First-principles data

According to r²SCAN+rVV10, orthorhombic Y$_3$AsSe$_6$ (Cmc2$_1$) has a density of states effective mass for electrons of 0.86 m0, a CB effective density of states at 300 K of 2e+19 per cm³, an E$_{CB2}$ − E$_{CB1}$ of 0.85 eV, a hole effective mass m$_h$* of 1.5 m0, an effective hole mass for density of states calculations of 3.3 m0 and a VB effective density of states at 300 K of 1.5e+20 per cm³.

According to r²SCAN+rVV10, C3H15Cl3MnNO3P (P21) has a density of states effective mass for electrons of 1.9 m0, a CB effective density of states at 300 K of 6.5e+19 per cm³, an energy offset of the next same-spin conduction band of 0.00 eV, an absolute energy difference between the majority- and minority-spin conduction band edges of 0.06 eV, a hole effective mass m$_h$* of 15 m0 and an effective hole mass for density of states calculations of 8.4 m0.

According to r²SCAN+rVV10, C15H12O2 (P21) has a density of states effective mass for electrons of 2.5 m0, a CB effective density of states at 300 K of 9.6e+19 per cm³, an E$_{CB2}$ − E$_{CB1}$ of 0.06 eV, a hole effective mass m$_h$* of 8.3 m0, an effective hole mass for density of states calculations of 11 m0 and a VB effective density of states at 300 K of 9.3e+20 per cm³.

According to r²SCAN+U, CsV(SO4)2 (P-3) has a density of states effective mass for electrons of 4.0 m0, a CB effective density of states at 300 K of 2e+20 per cm³, an energy offset of the next same-spin conduction band of 2.04 eV, an absolute energy difference between the majority- and minority-spin conduction band edges of 1.29 eV, a hole effective mass m$_h$* of 5.7 m0 and an effective hole mass for density of states calculations of 8.2 m0.

According to DFT (r2SCAN), KAsH (C2/m) has a density of states effective mass for electrons of 0.73 m0, a CB effective density of states at 300 K of 1.6e+19 per cm³, an E$_{CB2}$ − E$_{CB1}$ of 0.91 eV, a hole effective mass m$_h$* of 0.52 m0, an effective hole mass for density of states calculations of 0.58 m0 and a VB effective density of states at 300 K of 1.1e+19 per cm³.

At the r²SCAN+U level, triclinic Fe$_9$(PO$_4$)$_8$ (P-1) shows a density of states effective mass for electrons of 11 m0, a CB effective density of states at 300 K of 9.4e+20 per cm³, an energy offset of the next same-spin conduction band of 0.00 eV, an absolute energy difference between the majority- and minority-spin conduction band edges of 0.06 eV, an effective hole mass for density of states calculations of 14 m0 and a VB effective density of states at 300 K of 1.3e+21 per cm³.

At the DFT (r2SCAN) level, half-Heusler TiPtSn (F-43m) shows a density of states effective mass for electrons of 1.9 m0, a CB effective density of states at 300 K of 6.6e+19 per cm³, an E$_{CB2}$ − E$_{CB1}$ of 0.00 eV, a hole effective mass m$_h$* of 1.2 m0, an effective hole mass for density of states calculations of 4.2 m0 and a VB effective density of states at 300 K of 2.2e+20 per cm³.

According to DFT (r2SCAN), tetragonal NaCd$_2$InO$_4$ (I-42m) has a density of states effective mass for electrons of 0.21 m0, a CB effective density of states at 300 K of 2.4e+18 per cm³, an E$_{CB2}$ − E$_{CB1}$ of 4.73 eV, a hole effective mass m$_h$* of 2.1 m0, an effective hole mass for density of states calculations of 3.6 m0 and a VB effective density of states at 300 K of 1.7e+20 per cm³.

At the DFT (r2SCAN) level, orthorhombic LiSb$_3$O$_4$I$_2$ (Amm2) shows a density of states effective mass for electrons of 0.70 m0, a CB effective density of states at 300 K of 1.5e+19 per cm³, an E$_{CB2}$ − E$_{CB1}$ of 0.03 eV, a hole effective mass m$_h$* of 0.83 m0, an effective hole mass for density of states calculations of 2.3 m0 and a VB effective density of states at 300 K of 8.6e+19 per cm³.

At the r²SCAN+rVV10 level, orthorhombic Cs$_2$NaTlBi$_2$ (Ibam) shows a density of states effective mass for electrons of 1.1 m0, a CB effective density of states at 300 K of 2.8e+19 per cm³, an E$_{CB2}$ − E$_{CB1}$ of 0.11 eV, a hole effective mass m$_h$* of 0.55 m0, an effective hole mass for density of states calculations of 0.76 m0 and a VB effective density of states at 300 K of 1.7e+19 per cm³.

At the DFT (r2SCAN) level, Rb6Si10O23 (P-62m) shows a density of states effective mass for electrons of 0.49 m0, a CB effective density of states at 300 K of 8.7e+18 per cm³, an E$_{CB2}$ − E$_{CB1}$ of 1.82 eV, a hole effective mass m$_h$* of 7.0 m0, an effective hole mass for density of states calculations of 16 m0 and a VB effective density of states at 300 K of 1.6e+21 per cm³.

At the r²SCAN+rVV10 level, K2PtCl4 (P4/mmm) shows a density of states effective mass for electrons of 1.3 m0, a CB effective density of states at 300 K of 3.5e+19 per cm³, an E$_{CB2}$ − E$_{CB1}$ of 3.68 eV, a hole effective mass m$_h$* of 2.6 m0, an effective hole mass for density of states calculations of 9.7 m0 and a VB effective density of states at 300 K of 7.6e+20 per cm³.

At the r²SCAN+U level, monoclinic SrCo(PO$_4$)$_2$ (C2/m) shows a density of states effective mass for electrons of 7.3 m0, a CB effective density of states at 300 K of 4.9e+20 per cm³, an energy offset of the next same-spin conduction band of 0.62 eV, a hole effective mass m$_h$* of 2.1 m0, an effective hole mass for density of states calculations of 2.8 m0 and a VB effective density of states at 300 K of 1.2e+20 per cm³.

According to DFT (r2SCAN), La2MnAlS6 (P2_1/c, No. 14) has a density of states effective mass for electrons of 6.0 m0, a CB effective density of states at 300 K of 3.7e+20 per cm³, an energy offset of the next same-spin conduction band of 0.00 eV, a hole effective mass m$_h$* of 0.73 m0, an effective hole mass for density of states calculations of 0.77 m0 and a VB effective density of states at 300 K of 1.7e+19 per cm³.

According to DFT (r2SCAN), orthorhombic Gd$_2$IrO$_6$ (P2$_1$2$_1$2$_1$) has a density of states effective mass for electrons of 15 m0, a CB effective density of states at 300 K of 1.5e+21 per cm³, an energy offset of the next same-spin conduction band of 0.00 eV, a hole effective mass m$_h$* of 20 m0, an effective hole mass for density of states calculations of 12 m0 and a VB effective density of states at 300 K of 9.9e+20 per cm³.

According to r²SCAN+rVV10, monoclinic K$_2$PrSmS$_4$ (P2/m) has a density of states effective mass for electrons of 1.0 m0, a CB effective density of states at 300 K of 2.5e+19 per cm³, an E$_{CB2}$ − E$_{CB1}$ of 0.03 eV, a hole effective mass m$_h$* of 0.92 m0, an effective hole mass for density of states calculations of 1.7 m0 and a VB effective density of states at 300 K of 5.5e+19 per cm³.

According to r²SCAN+U+rVV10, Na2Cr3Cl8 (C2/m) has a density of states effective mass for electrons of 14 m0, a CB effective density of states at 300 K of 1.3e+21 per cm³, an energy offset of the next same-spin conduction band of 0.04 eV, a hole effective mass m$_h$* of 33 m0, an effective hole mass for density of states calculations of 17 m0 and a VB effective density of states at 300 K of 1.7e+21 per cm³.

According to DFT (r2SCAN), trigonal BaRu(AsO$_4$)$_2$ (P-3) has a density of states effective mass for electrons of 5.2 m0, a CB effective density of states at 300 K of 3e+20 per cm³, an energy offset of the next same-spin conduction band of 0.32 eV, an absolute energy difference between the majority- and minority-spin conduction band edges of 1.99 eV, a hole effective mass m$_h$* of 8.1 m0 and an effective hole mass for density of states calculations of 7.7 m0.

According to r²SCAN+rVV10, tetragonal HgZnSe$_2$ (P-4m2) has a density of states effective mass for electrons of 0.048 m0, a CB effective density of states at 300 K of 2.7e+17 per cm³, an E$_{CB2}$ − E$_{CB1}$ of 3.00 eV, a hole effective mass m$_h$* of 0.54 m0, an effective hole mass for density of states calculations of 1.1 m0 and a VB effective density of states at 300 K of 2.8e+19 per cm³.

According to DFT (r2SCAN), trigonal RaMgCr$_2$O$_8$ (P-3m1) has a density of states effective mass for electrons of 11 m0, a CB effective density of states at 300 K of 9e+20 per cm³, an E$_{CB2}$ − E$_{CB1}$ of 0.00 eV, a hole effective mass m$_h$* of 2.5 m0, an effective hole mass for density of states calculations of 4.2 m0 and a VB effective density of states at 300 K of 2.2e+20 per cm³.

According to DFT (r2SCAN), rhombohedral Na$_3$Sc$_3$TeS$_8$ (R-3m) has a density of states effective mass for electrons of 2.1 m0, a CB effective density of states at 300 K of 7.9e+19 per cm³, an E$_{CB2}$ − E$_{CB1}$ of 0.00 eV, a hole effective mass m$_h$* of 1.1 m0, an effective hole mass for density of states calculations of 5.3 m0 and a VB effective density of states at 300 K of 3.1e+20 per cm³.

According to DFT (r2SCAN), cubic MnV$_4$S$_8$ (F-43m) has a density of states effective mass for electrons of 1.5 m0, a CB effective density of states at 300 K of 4.5e+19 per cm³, an energy offset of the next same-spin conduction band of 0.00 eV, an absolute energy difference between the majority- and minority-spin conduction band edges of 0.10 eV, a hole effective mass m$_h$* of 2.6 m0 and an effective hole mass for density of states calculations of 3.3 m0.

At the DFT (r2SCAN) level, rhombohedral Na$_6$UO$_6$ (R-3) shows a density of states effective mass for electrons of 37 m0, a CB effective density of states at 300 K of 5.7e+21 per cm³, an E$_{CB2}$ − E$_{CB1}$ of 0.77 eV, a hole effective mass m$_h$* of 5.8 m0, an effective hole mass for density of states calculations of 18 m0 and a VB effective density of states at 300 K of 2e+21 per cm³.

At the DFT (r2SCAN) level, tetragonal Rb$_2$CaCuF$_6$ (P4/mmm) shows a density of states effective mass for electrons of 32 m0, a CB effective density of states at 300 K of 4.6e+21 per cm³, an energy offset of the next same-spin conduction band of 3.40 eV, a hole effective mass m$_h$* of 3.0 m0, an effective hole mass for density of states calculations of 7.7 m0 and a VB effective density of states at 300 K of 5.4e+20 per cm³.

At the r²SCAN+U+rVV10 level, trigonal LiTl$_2$CrCl$_6$ (P-3m1) shows a density of states effective mass for electrons of 6.4 m0, a CB effective density of states at 300 K of 4.1e+20 per cm³, an energy offset of the next same-spin conduction band of 0.09 eV, a hole effective mass m$_h$* of 3.3 m0, an effective hole mass for density of states calculations of 7.4 m0 and a VB effective density of states at 300 K of 5e+20 per cm³.

At the DFT (r2SCAN) level, CuMg2F6 (Cmce) shows a density of states effective mass for electrons of 32 m0, a CB effective density of states at 300 K of 4.6e+21 per cm³, an energy offset of the next same-spin conduction band of 0.00 eV, an absolute energy difference between the majority- and minority-spin conduction band edges of 3.06 eV, a hole effective mass m$_h$* of 25 m0 and an effective hole mass for density of states calculations of 11 m0.

According to r²SCAN+U, rhombohedral FrUCl$_6$ (R-3m) has a density of states effective mass for electrons of 11 m0, a CB effective density of states at 300 K of 9.6e+20 per cm³, an energy offset of the next same-spin conduction band of 0.00 eV, an effective hole mass for density of states calculations of 26 m0, a VB effective density of states at 300 K of 3.3e+21 per cm³ and an E(VB) − E(VB−1) in the spin channel of the valence-band maximum of 0.04 eV.

At the r²SCAN+U level, monoclinic NaMn$_2$Mo$_2$O$_{10}$H$_3$ (C2/m) shows a density of states effective mass for electrons of 11 m0, a CB effective density of states at 300 K of 9.5e+20 per cm³, an energy offset of the next same-spin conduction band of 0.00 eV, a hole effective mass m$_h$* of 5.1 m0, an effective hole mass for density of states calculations of 8.1 m0 and a VB effective density of states at 300 K of 5.7e+20 per cm³.

According to DFT (r2SCAN), orthorhombic SrCrU$_2$N$_5$ (Immm) has a density of states effective mass for electrons of 4.9 m0, a CB effective density of states at 300 K of 2.8e+20 per cm³, an energy offset of the next same-spin conduction band of 0.11 eV, a hole effective mass m$_h$* of 6.7 m0, an effective hole mass for density of states calculations of 11 m0 and a VB effective density of states at 300 K of 8.9e+20 per cm³.

At the DFT (r2SCAN) level, La13Gd3O24 (P1) shows a density of states effective mass for electrons of 0.68 m0, a CB effective density of states at 300 K of 1.4e+19 per cm³, an energy offset of the next same-spin conduction band of 0.31 eV, an absolute energy difference between the majority- and minority-spin conduction band edges of 0.00 eV, a hole effective mass m$_h$* of 8.6 m0 and an effective hole mass for density of states calculations of 6.2 m0.

According to r²SCAN+rVV10, monoclinic Rb$_2$DyYS$_4$ (P2/m) has a density of states effective mass for electrons of 1.2 m0, a CB effective density of states at 300 K of 3.4e+19 per cm³, an E$_{CB2}$ − E$_{CB1}$ of 0.01 eV, a hole effective mass m$_h$* of 0.89 m0, an effective hole mass for density of states calculations of 1.8 m0 and a VB effective density of states at 300 K of 6e+19 per cm³.

According to DFT (r2SCAN), Ba2LaNbO6 (I4/m) has a density of states effective mass for electrons of 2.0 m0, a CB effective density of states at 300 K of 7.1e+19 per cm³, an E$_{CB2}$ − E$_{CB1}$ of 0.48 eV, a hole effective mass m$_h$* of 2.5 m0, an effective hole mass for density of states calculations of 6.0 m0 and a VB effective density of states at 300 K of 3.7e+20 per cm³.